Computed values

Crystal & Space group & Case & Functional & E_f [eV] \\
\hline
C1 Si7 & Amm2 & point defect Si_C (q = 0), 32-atom cell, C-rich & PET-MAD-S 1.6 (machine-learned potential) & -1.89 \\